Simulation summary

TiPtHg (space group P4/nmm), +3.6% shear strain between [100] and [001] by DFT-r2SCAN => lowest zone-centre optic mode frequency (negative when imaginary) 37.60 1/cm
Cu2GeS2Se (space group Imm2, orthorhombic), (001)-plane biaxial strain: -0.5% by DFT-r2SCAN => lowest zone-centre optic mode frequency (negative when imaginary) 68.33 1/cm
Ga3Sb3Se2Te4 (space group P-1, triclinic) by SOGGA => lowest zone-centre optic mode frequency (negative when imaginary) 32.88 1/cm
silver aluminum ditelluride (space group Pmn21, orthorhombic), (100) biaxial strain, ε_∥ = +1.6%, ε_⊥ = 0 by DFT-r2SCAN => lowest zone-centre optic mode frequency (negative when imaginary) 24.88 1/cm